Calculated properties

## C5H4CuN3O (#62)
r2SCAN+rVV10 results
electrons per atom (filled shells, N 2p): 3.5
band centre from the valence band top (filled shells, N 2p): -5.54 eV
electrons per atom (filled shells, H 1s): 0.6
band centre from the valence band top (filled shells, H 1s): -7.49 eV

## BI3 (P63/m)
r2SCAN+rVV10 results
electrons per atom (filled shells, B 2p): 2.3
electrons per atom (filled shells, I 5p): 5.0
band centre from the valence band top (filled shells, I 5p): -1.64 eV

## Rb2NaHoF6 (I4/m)
r²SCAN results
electrons per atom (filled shells, Rb 4p): 6.0
band centre from the valence band top (filled shells, Rb 4p): -6.80 eV
electrons per atom (filled shells, Ho 5d): 1.1
band centre from the valence band top (filled shells, Ho 5d): -1.32 eV
electrons per atom (filled shells, F 2p): 5.7
band centre from the valence band top (filled shells, F 2p): -0.67 eV

## LaBi2RuO8 (#65)
r²SCAN results
electrons per atom (filled shells, Bi 6p): 1.3
band centre from the Fermi level (filled shells, Bi 6p): -4.33 eV
electrons per atom (filled shells, Ru 4d): 5.4
band centre from the Fermi level (filled shells, Ru 4d): -5.17 eV
electrons per atom (filled shells, O 2p): 4.8
band centre from the Fermi level (filled shells, O 2p): -3.15 eV

## La2Pd3SnGe4 (#115)
r²SCAN results
electrons per atom (filled shells, La 5d): 2.1
band centre from the Fermi level (filled shells, La 5d): -2.70 eV
electrons per atom (filled shells, La 4f): 0.2
band centre from the Fermi level (filled shells, La 4f): -1.84 eV
electrons per atom (filled shells, Pd 4d): 9.2
band centre from the Fermi level (filled shells, Pd 4d): -3.69 eV

## CeZnIn (#194)
r²SCAN results
electrons per atom (filled shells, In 5s): 1.3
band centre from the Fermi level (filled shells, In 5s): -5.57 eV
electrons per atom (filled shells, In 5p): 2.7
band centre from the Fermi level (filled shells, In 5p): -1.64 eV

## C22H32CuF2N4O6 (P-1)
r2SCAN+rVV10 results
electrons per atom (filled shells, C 2p): 2.7
band centre from the valence band top (filled shells, C 2p): -5.93 eV
electrons per atom (filled shells, O 2p): 4.8
band centre from the valence band top (filled shells, O 2p): -3.97 eV
electrons per atom (filled shells, F 2p): 5.3
band centre from the valence band top (filled shells, F 2p): -6.85 eV

## Rh2S3 (#60)
r²SCAN results
electrons per atom (filled shells, Rh 4d): 7.8
band centre from the valence band top (filled shells, Rh 4d): -3.08 eV
electrons per atom (filled shells, S 3p): 4.4
band centre from the valence band top (filled shells, S 3p): -4.31 eV

## MgIn2Sn (#123)
r²SCAN results
electrons per atom (filled shells, Sn 5p): 2.8
band centre from the Fermi level (filled shells, Sn 5p): -2.96 eV

## LuFe4Al8 (#139)
r²SCAN results
electrons per atom (filled shells, Al 3p): 2.3
band centre from the Fermi level (filled shells, Al 3p): -3.90 eV

## SrLaSi4N7 (P63mc)
r²SCAN results
electrons per atom (filled shells, La 5d): 1.4
band centre from the valence band top (filled shells, La 5d): -3.01 eV
electrons per atom (filled shells, La 4f): 0.3
band centre from the valence band top (filled shells, La 4f): -1.62 eV
electrons per atom (filled shells, Si 3p): 1.2
band centre from the valence band top (filled shells, Si 3p): -4.80 eV

## GdLuCu2Ge2 (P3m1)
r²SCAN results
electrons per atom (filled shells, Gd 5d): 2.2
band centre from the Fermi level (filled shells, Gd 5d): -2.87 eV
electrons per atom (filled shells, Gd 4f): 7.1
band centre from the Fermi level (filled shells, Gd 4f): -5.56 eV
electrons per atom (filled shells, Lu 5d): 2.2
band centre from the Fermi level (filled shells, Lu 5d): -3.34 eV